Calculated properties

[r²SCAN-D4//ωB97X-D3(BJ)] the gas-phase ion-pair formation e⁻ + PCl2(OSiMe3) → PCl2⁻ + OSiMe3⁺ (rearranged) + e⁻ (remark: not checked against measurements): thermodynamic threshold energy at 0 K = 8.87 eV
[ωB97M-V//ωB97X-D3(BJ)] the gas-phase dissociative ionization e⁻ + B(NHMe)3 → B(NHMe)2⁺ + NHMe + 2 e⁻ (remark: not checked against measurements): thermodynamic threshold energy at 0 K = 10.35 eV
[r²SCAN-D4//ωB97X-D3(BJ)] gas-phase dissociative electron attachment e⁻ + C2F5CH=CH2 → CH2CHCF2CF2⁻ (as loosely held pieces) + F, parent molecule: 3,3,4,4,4-pentafluoro-1-butene (remark: not checked against measurements): thermodynamic threshold energy at 0 K = 3.49 eV
[ωB97M-V//ωB97X-D3(BJ)] the gas-phase dissociative electron attachment e⁻ + PH → P + H⁻ (remark: not checked against measurements): thermodynamic threshold energy at 0 K = 2.34 eV
[B2GP-PLYP-D3(BJ)//ωB97X-D3(BJ)] dissociative electron capture by As(SH)2 in the gas phase giving As(SH) + SH⁻ (remark: not checked against measurements): thermodynamic threshold energy at 0 K = 0.33 eV
[PBE0-D3(BJ)//ωB97X-D3(BJ)] gas-phase dissociative electron attachment e⁻ + Sb(NMe2)2 → Sb(NMe2) + NMe2⁻ (remark: not checked against measurements; a ground state's spin is unsure): thermodynamic threshold energy at 0 K = 1.60 eV
[PBE0-D3(BJ)//ωB97X-D3(BJ)] the gas-phase dissociative ionization e⁻ + In(SiCl3)Cl2 → In(SiCl3)Cl + Cl⁺ + 2 e⁻ (remark: not checked against measurements): thermodynamic threshold energy at 0 K = 16.70 eV
[r²SCAN-D4//ωB97X-D3(BJ)] gas-phase dissociative ionization e⁻ + Ru(EtCp)(CO) → Ru(EtCp)⁺ + CO + 2 e⁻ (remark: not checked against measurements): thermodynamic threshold energy at 0 K = 8.36 eV
[B2GP-PLYP-D3(BJ)//ωB97X-D3(BJ)] gas-phase dissociative electron attachment e⁻ + SiHMe(OEt)2 → SiHMe(OEt) + OEt⁻ (remark: not checked against measurements): thermodynamic threshold energy at 0 K = 3.48 eV
[PBE0-D3(BJ)//ωB97X-D3(BJ)] gas-phase electron-impact dissociative ionization CH2FCl + e⁻ → H⁺ + CHFCl + 2e⁻: thermodynamic threshold energy at 0 K = 17.64 eV
[ωB97M-V//ωB97X-D3(BJ)] the gas-phase ion-pair formation e⁻ + IrCp(CO) → IrCp⁻ + CO⁺ + e⁻ (remark: not checked against measurements; a ground state's spin is unsure): thermodynamic threshold energy at 0 K = 15.88 eV
[PBE0-D3(BJ)//ωB97X-D3(BJ)] gas-phase dissociative ionization e⁻ + BMe(OH2) → B(OH2) + CH3⁺ + 2 e⁻ (remark: not checked against measurements): thermodynamic threshold energy at 0 K = 13.78 eV
[CCSD(T)//ωB97X-D3(BJ)] the gas-phase dissociative electron attachment e⁻ + SiMeI3 → SiMeI2⁻ + I (remark: not checked against measurements): thermodynamic threshold energy at 0 K = 0.35 eV
[B2GP-PLYP-D3(BJ)//ωB97X-D3(BJ)] gas-phase dissociative electron attachment e⁻ + MoO(NMe2)2 → MoO(NMe2)⁻ + NMe2 (remark: not checked against measurements; spin-contaminated): thermodynamic threshold energy at 0 K = 2.78 eV
[ωB97M-V//ωB97X-D3(BJ)] gas-phase dissociative electron attachment e⁻ + SnHEt3 → SnHEt2 + C2H5⁻ (remark: not checked against measurements): thermodynamic threshold energy at 0 K = 2.99 eV
[CCSD(T)//ωB97X-D3(BJ)] gas-phase dissociative ionization e⁻ + SiH2(iPr) → SiH2 + iPr⁺ + 2 e⁻ (remark: not checked against measurements): thermodynamic threshold energy at 0 K = 9.85 eV